Calculated properties

According to r²SCAN+rVV10, SiH(NMe2)3 adsorbed on amorphous HfO2 with 6.7 OH per nm² (coverage 0.84 per nm², intact) (remark: one small patch, and a learned potential made the glass) has a shortest H(adsorbate)-Hf(surface) bond length of 2.42 angstrom, a minimum H-bond length, surface O-H···N (H···acceptor distance) of 1.91 angstrom, a largest change in Si–N bond distance upon adsorption of 0.037 angstrom, a largest change in C–N bond distance upon adsorption of 0.023 angstrom and a largest change in Si–H bond distance upon adsorption of 0.013 angstrom.